perovskite SrZrO3 with 1 La for Sr and 1 Na for Sr in 8 formula units (lowest arrangement found, stress-free, space group Pm, pseudocubic axes a ≤ b ≤ c) was studied in PBEsol on r2SCAN+rVV10 geometries (remark: not checked against measurements), where its average BEC of Na along a equals 1.24 e, its average Born dynamical charge of Na along b equals 1.17 e, its mean Born effective charge Z*_cc of Na equals 1.13 e, its average BEC of Zr along a equals 5.90 e, its average Born dynamical charge of Zr along b equals 5.90 e and its mean Born effective charge Z*_cc of Zr equals 5.86 e.